Q: What does RPBE//rev-vdW-DF2 give for CF3C(O)2CC(CF3)O adsorbed on Rh(100) (remark: the same calculation in rev-vdW-DF2 missed its lab check)?
A: The formation energy (against H2O(g), CH4(g), HF(g) and H2(g)) is 13.00 eV.

Q: What does HSE give for interstitial O near the interface of Al2O3 on Ga-terminated GaAs(001) (2.4 Å into the GaAs from interface 2, the lower cation-terminated (001) face of GaAs against Al2O3, bonded to 1 As + 1 Ga at charge 0, bonded to 4 Ga at charge -2, Fermi level at the VBM of GaAs, against O2 molecules) (remark: one site in one model; not checked against measurements)?
A: The formation energy (charge 0) is -1.39 eV.

Task: estimate the HSE result for Sb on Si's site near the interface of SiO2 on Si0.75Ge0.25(001) strained to Si (1.7 Å into the amorphous SiO2 from interface 1, at a site bonded to 4 O, Fermi level at the VBM of Si0.75Ge0.25, against rhombohedral Sb and Si) (remark: one site in one model; not checked against measurements).
Answer: formation energy (charge -1) 5.81 eV

Task: estimate the RPBE//rev-vdW-DF2 result for CH2CHCH on the Ni-terminated (100) surface of δ-Ni2Si (axes b < a < c) bearing 11.5 Si atoms per nm² (lateral cell area: 1.05 nm²) (remark: the same calculation in rev-vdW-DF2 missed its lab check on clean surfaces; the surface itself rearranges).
Answer: formation energy (against CH4(g) and H2(g)) 3.15 eV and change in adsorption energy from the clean surface (positive if weaker) -0.70 eV

Task: estimate the HSE result for interstitial-type O defect near the boundary of non-crystalline Al2O3 on non-crystalline In3GaZn2O8 (1.5 Å into the amorphous Al2O3 from interface 2, bonded to 2 O in charge +2 and to 2 Al + 1 Ga in charge -2, E_F at the VBM of amorphous In3GaZn2O8, vs. O2 molecules) (remark: one site in one model; the defect moves or rebonds away from this site; its depth differs with its charge; not checked against measurements).
Answer: formation energy (charge -2) 3.63 eV

Q: What does HSE give for C replacing Si near the SiO2/4H-SiC interfaces on both polar faces (model 3) (0.8 Å into the 4H-SiC from interface 1, the Si face, (0001), of 4H-SiC against SiO2, at a site bonded to 3 C + 1 O, Fermi level at the VBM of 4H-SiC, against graphite and Si) (remark: one site in one model; not checked against measurements)?
A: The formation energy (charge +1) is 5.36 eV, the formation energy (charge 0) is 5.28 eV, the formation energy (charge -1) is 7.66 eV and the formation energy (charge -2) is 10.67 eV.

Task: estimate the optB88-vdW//rev-vdW-DF2 result for Cu(cyclo[CCHCHCHCH]) adsorbed on Al/Cu-terminated θ-CuAl2(101) (remark: the same calculation in rev-vdW-DF2 missed its lab check).
Answer: formation energy (against Cu(s), CH4(g) and H2(g)) 5.85 eV

Task: estimate the r²SCAN result for Si_Ga point defect close to the interface of amorphous Al2O3 on amorphous InGaZnO4 (0.3 Å into the amorphous InGaZnO4 from interface 2, at a site bonded to 5 O, Fermi level at the VBM of amorphous InGaZnO4, against Si and α-Ga) (remark: one site in one model; not converged with the cell's size; an unsure charge correction; not checked against measurements).
Answer: formation energy (charge +3) -4.23 eV

Task: estimate the optB88-vdW//rev-vdW-DF2 result for H adatom on Si-terminated tetragonal WSi2(112) at a CO precoverage of 9.6 nm⁻² (lateral cell area: 1.24 nm²) (remark: the same calculation in rev-vdW-DF2 missed its lab check on clean surfaces; the surface itself rearranges; the layer rearranges into a lower form than its reference; the search may have missed a lower arrangement of the layer; may include a further rebuilding of the surface; the layer is metastable).
Answer: formation energy (against H2(g)) 1.76 eV and change in adsorption energy from the clean surface (positive if weaker) 2.34 eV

Q: What does rev-vdW-DF2 give for Cu(hfac) adsorbed on Al/Cu-terminated η2-CuAl(001) (axes b < c < a) (hfac: hexafluoroacetylacetonate) (remark: this method missed its lab check)?
A: The formation energy (against Cu(s), H2O(g), CH4(g), HF(g) and H2(g)) is 7.13 eV.

Q: What does rev-vdW-DF2 give for CHC on O-precovered Ru(10-15) (8.9 O/nm²) (lateral cell area: 1.35 nm²) (remark: this method missed its lab check on clean surfaces; the layer rearranges into a higher form than its reference, and a lower one may exist; the search may have missed a lower arrangement of the layer)?
A: The formation energy (against CH4(g) and H2(g)) is 2.36 eV and the change in adsorption energy from the clean surface (positive if weaker) is 1.08 eV.

Task: estimate the HSE result for interstitial F in amorphous In-Ga-Zn-O with an In:Ga:Zn atomic ratio of 2:1:2 (site where it relaxes to a fluoride ion in the -1 charge state, F coordinated to two Zn (1.94, 2.15 Å) and one In (2.36 Å), Fermi level at the CBM, referenced to ½F2) (remark: a learned potential made the glass; not checked against measurements; one site in one model; includes a lasting rearrangement of the glass).
Answer: formation energy (charge -1) -3.25 eV